* Ru2AuAl3 (P4/mmm): SevenNet-0 (machine-learned potential) (remark: without LO-TO splitting) highest Γ-point phonon frequency 349 cm⁻¹